Computed values

[RPBE] sulfur on Co sites in the CoAl(110) / Si-terminated 3C-SiC(111) coincidence interface, A = 0.90 nm² per solute, coincidence lattice of 8:11 surface meshes, azimuthal rotation 12.4°, SiC strained by 3.1% and -3.3% (remark: not checked against measurements; an idealized interface, with no sites tried inside the SiC; the host has moments that may be an artifact; the interface was relaxed in a higher electronic state): segregation energy from a substitutional site in bulk CoAl (negative if bound) (most stable site) = -2.72 eV